Simulation summary

| crystal | space group | system | method | remark | result |
|---|---|---|---|---|---|
| B2 RuAl | Pm-3m | point defect Al<sub>Ru</sub> | PBEsol | not checked against measurements | ΔE<sub>f</sub> at a hydrostatic volume change ΔV/V<sub>0</sub> = -1.5% 65 meV; ΔE<sub>f</sub> at a hydrostatic volume change ΔV/V<sub>0</sub> = +1.5% -68 meV; change in defect formation energy at -2% biaxial strain in the (001) plane 59 meV; change in defect formation energy at +2% biaxial strain in the (001) plane -118 meV; formation energy change ΔE<sub>form</sub> (uniaxial stress ∥ [100], -1% strain) 12 meV; formation energy change ΔE<sub>form</sub> (uniaxial stress ∥ [100], +1% strain) -19 meV |
| clean CoSi<sub>2</sub>(111) with the surface stacking sequence Si/Co/Si | - | C atom (in C5O5W; bonded to O and W; one of 5 alike) of reacted W(CO)6 (split into C5O5W (on Co and Si) and CO (on Co)), surface coverage 0.91 nm⁻² | r2SCAN on r2SCAN+rVV10 geometries | other products may be lower | net Bader charge of the carbon atom in the ground state 0.79 e; Bader atomic charge q(C) in the core-hole final state, hole charge counted 0.17 e; number of electrons gained by the adsorbate on core-hole formation from Bader analysis, which overestimates the charge transfer 0.85; peak-to-peak variation of the initial-state carbon 1s shift among like atoms 0.13 eV |
| amorphous InGaZnO<sub>4</sub> quenched at 3 K/ps | - | In atom (bonded to 5 O; 3.51 Å from the defect) at an O vacancy holding two H (charge +2; as one H on metal and a hydroxyl; the missing O was bonded to 1 In, 1 Ga and 2 Zn; nearest metals Ga at 1.9 Å, Zn at 2.1 Å, Zn at 2.5 Å, In at 2.6 Å and Ga at 3.5 Å) | LAK on r2SCAN geometries | such values missed their lab check, which had only other elements; a learned potential made the glass; includes a lasting rearrangement of the glass | ¹¹⁵In nuclear quadrupole coupling constant (C_Q) 175 MHz |
| the gas-phase reaction SbH2(OiPr) → SbH + iPrOH | - | - | PBE0-D3(BJ) | not checked against measurements; the products need a change of spin | one-step enthalpy of the transition state relative to the reactants at 298 K 183.0 kJ mol⁻¹; ΔS‡ (298 K, 1 bar), one step -2 J/(mol K) |
| gaseous ZnMe(nBu) | - | name: butyl(methyl)zinc | ωB97M-V//ωB97X-D3(BJ) | - | change in cation energy upon geometry optimization from the neutral structure -0.56 eV |
| O-precovered Ru(0001) (0.25 ML, hcp sites, 2×2) | - | C atom (bonded to 3 H and Si; C-Si 1.87 Å) of intact adsorbed SiMe3(NMe2), surface coverage 0.99 nm⁻² | PBEsol ΔSCF on r2SCAN+rVV10 geometries | not checked against measurements | C 1s binding energy plus the adsorbate-free surface's work function, minus the 1s binding energy of C bonded to 3 H and one Si in gas-phase Me3SiNMe2 -0.69 eV |
| TaF<sub>5</sub> + Si<sub>2</sub>Cl<sub>6</sub> → Ta(SiCl<sub>3</sub>)F<sub>4</sub> + SiCl<sub>3</sub>F (silylation, gas phase) | - | - | ωB97X-D3(BJ) | - | entropy of activation at 298 K and 1 bar (singlet pathway, from separated reactants) -191.6 J/(mol K); zero-point energy correction to the activation enthalpy from separated reactants (singlet pathway) 3.6 kJ mol⁻¹ |
| In-Ga-Zn oxide (amorphous, 4:1:1 metal atomic ratio) | - | O atom (bonded to 3 In; to 3 In and 1 Ga without the defect; 2.91 Å from the defect) at an O vacancy (charge +2; the missing O was bonded to 3 In and 1 Zn; nearest metals In at 2.3 Å, In at 2.4 Å, In at 2.4 Å, Zn at 2.7 Å and Ga at 3.6 Å) | HSE06 on r2SCAN geometries | such values missed their lab check; a learned potential made the glass; includes a lasting rearrangement of the glass | ¹⁷O NMR quadrupolar coupling parameter C_Q 5.14 MHz |
| slab model of the orthorhombic Pca21 Hf<sub>0.5</sub>Zr<sub>0.5</sub>O<sub>2</sub> (011) surface (free-standing, 8 cation layers) | - | 2 F in place of one O at a substitution density of 1 per 37 Å² on each surface, polar axis [001], Hf and Zr occupying alternate planes, face polarity assigned from the original cut | LDA on r2SCAN+rVV10 geometries | not checked against measurements | energy of the parent bulk crystal relative to the bulk monoclinic (P21/c) phase 43.3 meV per cation |
| m-HfO<sub>2</sub> | - | point defect P<sub>O</sub>, 4e Wyckoff site, 3 Hf + 1 O neighbours, mean distance 2.19 Å, most favourable growth conditions, Δμ_P = -0.16 eV and Δμ_O = -4.35 eV relative to the elemental phases | r2SCAN with HSE06 band edges | an unsure finite-size correction; not checked against measurements | formation energy E<sub>f</sub> of the defect with charge +5 for a Fermi level at the top of the valence band -9.35 eV; formation energy E<sub>f</sub> of the defect with charge +4 for a Fermi level at the top of the valence band -6.53 eV |
| pristine AlN(10-10) | - | etch step CHF3(g) → CF2 (near the surface, with no covalent bond to it) + F (on 1 Al) + H (on 1 N) (CHF3 breaking its C-F bond), in-plane cell area of 0.93 nm² | rev-vdW-DF2//r2SCAN+rVV10 | not checked against measurements | forward barrier from the adsorbed state 0.32 eV; E(TS) − E(separated reactants) -0.32 eV; reverse activation barrier 0.86 eV |
| pristine cobalt (0001) substrate | - | Ge atom (in GeH; bonded to H, and to 3 Co of the surface) of reacted GeH4 (split into GeH (on Co) and 3 × H (on Co)), surface coverage 1.19 nm⁻² | RPBE ΔSCF on r2SCAN+rVV10 geometries | not checked against measurements; a 3p hole stands in for the 3d one; other products may be lower | Ge 3d5/2 binding energy shift relative to Ge bonded to 4 H in gas-phase GeH<sub>4</sub>, with the work function of the adsorbate-free surface added -3.04 eV |
| a free-standing (110) film of 8 cation layers cut from cubic (fluorite, Fm-3m) CeO2 | - | at -2% biaxial strain, bare | r2SCAN+rVV10 | not checked against measurements | average nearest-neighbour bond length in cation plane 1 counted inwards from the surface (mean of upper and lower faces) 2.263 Å; average nearest-neighbour bond length in cation plane 2 counted inwards from the surface (mean of upper and lower faces) 2.334 Å; average nearest-neighbour bond length in cation plane 3 counted inwards from the surface (mean of upper and lower faces) 2.332 Å; average nearest-neighbour bond length in cation plane 4 counted inwards from the surface (mean of upper and lower faces) 2.334 Å |
| CH<sub>3</sub>Br adsorbed on the N/Ti-terminated TiN(100) surface | - | - | rev-vdW-DF2 | this method missed its lab check | adsorption energy E<sub>ads</sub> (negative = bound) -0.49 eV; E<sub>form</sub> (ref. CH<sub>4</sub>(g), HBr(g), H<sub>2</sub>(g)) 0.27 eV |
| CsCl-type LiHg | - | - | r2SCAN + Boltzmann transport with electron-phonon scattering | this method missed its lab check on Hall coefficients for a constant mean free path | ordinary low-field Hall coefficient R<sub>H</sub> at 295 K (negative for electrons) -1.05 ×10⁻¹⁰ m³/C; phonon-limited Hall mobility μ<sub>H</sub> at 295 K 10 cm²/Vs |
| freestanding (101)-oriented tetragonal ZrO<sub>2</sub> (P42/nmc) thin film with a thickness of 6 cation layers | - | indexed on a 3.6 × 3.6 × 5.2 Å cell, 1×2 cell, bare, doped with 2 Y for Zr and 1 O vacancy per 91 Å² cell, dopants in the middle layers | r2SCAN+rVV10 | not checked against measurements | ECN_av(Y) 7.8; mean distance from Y to its bonded neighbours 2.327 Å; mean QTAIM charge of Y 2.26 e; min. Y–Y pair distance 7.23 Å; min. V_O–Y spacing 4.07 Å; mean change in the vectors of bonds distant from the dopant sites 0.12 Å |
| reaction in water of the OH⁻ anion with the silicon nitride model compound Si(NH<sub>2</sub>)(OH)<sub>2</sub>-N(SiH<sub>3</sub>)<sub>2</sub> to break the Si–N bond | - | associative attack at 1 molar etchant, with 3 more water molecules included explicitly | r2SCAN-D4/SMD//B3LYP-D4 | this method missed its lab check; the change with temperature is unreliable; ωB97M-V's Si-N barriers are far below those from measured etch rates | decadic logarithm of the Eyring–Polanyi rate per bond in s⁻¹ at 80 °C with etchant at 1 mol dm⁻³ 5.2 |
| amorphous In-Ga-Zn oxide (In:Ga:Zn = 2:1:1) | - | O atom (bonded to 3 In and 1 Zn; 3.09 Å from the defect) at interstitial H (charge -1; as H on metal; nearest metals In at 1.7 Å, Zn at 2.3 Å, Ga at 3.0 Å, In at 3.4 Å and In at 3.4 Å) | HSE06 on r2SCAN geometries | such values missed their lab check; a learned potential made the glass; usually not the lowest form at this charge | ¹⁷O NMR quadrupolar coupling parameter C_Q -2.52 MHz |
| bare Mo(110) | - | band of the in-plane vibration of H bonded to three Mo (mixed with the up-and-down vibration of H bonded to three Mo; the higher in wavenumber of 2 such; one mode per cell) at the reacting site before the step F* + H* → HF (earlier: HF dissociates at a bond to H), 1.1 nm² cell | PBEsol | not checked against measurements | infrared intensity per cell for polarization perpendicular to the surface 0.5 km/mol |
| pair of neutral Mn and Os atoms in vacuum | - | lowest state found, referenced to the free atoms | scalar-relativistic r2SCAN | not checked against measurements | E<sub>int</sub> at R = 0.3 Å 10438.0 eV; E<sub>int</sub> at R = 0.35 Å 6928.8 eV; E<sub>int</sub> at R = 0.4 Å 4695.5 eV; E<sub>int</sub> at R = 0.45 Å 3275.1 eV; E<sub>int</sub> at R = 0.5 Å 2349.7 eV; E<sub>int</sub> at R = 0.6 Å 1272.4 eV |
| the gas-phase dissociative ionization e⁻ + Y(SH) → Y⁺ + SH + 2 e⁻ | - | - | B2GP-PLYP-D3(BJ)//ωB97X-D3(BJ) | not checked against measurements; a ground state's spin is unsure | thermochemical threshold E<sub>th</sub>(0 K) 10.10 eV |
| aqueous Si-Ge scission with HF as the etching species (SiH(GeH<sub>3</sub>)(SiH<sub>3</sub>)-GeH<sub>3</sub> cluster for SiGe) | - | associative alternative to the lowest reaction path identified, at 1 M etchant with 3 more explicit waters | LC-ωPBE-D3(BJ)/SMD//B3LYP-D4 | this method missed its lab check; ωB97M-V's barriers for Ge and SiGe are far above those from measured etch rates | activation free energy at 25 °C (largest rise from the reactants or any earlier minimum) 119.9 kJ mol⁻¹ |
| GaAl7N8 | Cm | Ru on Ga's site, an ordered alloy, in the growth that favours it most, with chemical potentials relative to the elements of -0.79 eV for Ru and -0.27 eV for Ga | r2SCAN with HSE06 band edges | an unsure finite-size correction; not checked against measurements | formation energy E<sub>f</sub> of the defect with charge +3 for a Fermi level at the top of the valence band 1.27 eV; formation energy E<sub>f</sub> of the defect with charge -3 for a Fermi level at the top of the valence band 18.86 eV |
| clean m-ZrO<sub>2</sub>(-111) | - | surface O atom (bonded to 3 Zr, and to Si of the adsorbate; 0.2 Å below the adsorbate-free surface's top heavy atom) beside reacted Si2Cl6 (split into Cl4Si2 (on O and Zr) and 2 × Cl (on Zr)), surface coverage 0.75 nm⁻² | r2SCAN on r2SCAN+rVV10 geometries | other products may be lower | net Bader charge of the oxygen atom in the ground state -1.55 e; Bader atomic charge q(O) in the core-hole final state, hole charge counted -0.93 e |